CoNiAlSi2 [P2/c]; SevenNet-0 (machine-learned potential); formation energy -0.5 eV/atom
monoclinic AlGaBSb3 [Cm]; HSE06 hybrid DFT; calculated band gap 0.7 eV
monoclinic Cu2KRb3P2 [Pm]; PET-MAD-S 1.6+D3(BJ) (machine-learned potential); formation energy -0.4 eV/atom
trigonal Mo4Ta3Nb2 [P-3m1]; WC; density of states within about 0.2 eV of the Fermi level 0.732 states/eV per atom
orthorhombic W2VSi6 [Immm], at 16 GPa; r2SCAN meta-GGA; density of states within about 0.2 eV of the Fermi level 0.266 states/eV per atom
hexagonal NaKRbSb [P-6m2]; SCAN; energy relative to the P-3m1 structure 3.79 meV/atom
hexagonal Co6UGe6 [P6/mmm], +0.8% uniaxial strain along [11-20]; DFT (PBEsol); energy relative to the unstrained cell 0.684 meV/atom; uniaxial stress, positive in tension 1.972 GPa
covellite copper(II) sulfide; r2SCAN meta-GGA; lattice constant a 3.773 Å; lattice constant c 16.34 Å; density 4.727 g/cm³; mean distance to the nearest neighbour 2.187 Å; vs measured: a = 3.794, c = 16.351 Å (covellite), density = 4.6 g/cm³ (hexagonal, 298 K)